{"compound": "vanadium molybdenum gallium carbide (VMo3Ga2C2)", "space_group": "P3m1", "method": "r2SCAN meta-GGA", "reflectivity at 450 nm [%]": 46, "reflectivity at 550 nm [%]": 46, "reflectivity at 633 nm [%]": 46, "reflectivity at 650 nm [%]": 48}
{"compound": "ordered Ba0.5Sr0.5Sn2", "space_group": "P2/m", "method": "r2SCAN meta-GGA", "modulus of the strontium nuclear quadrupole coupling e²Qq/h [MHz]": 16.8, "max. NQR freq. (Sr) [MHz]": 2.76}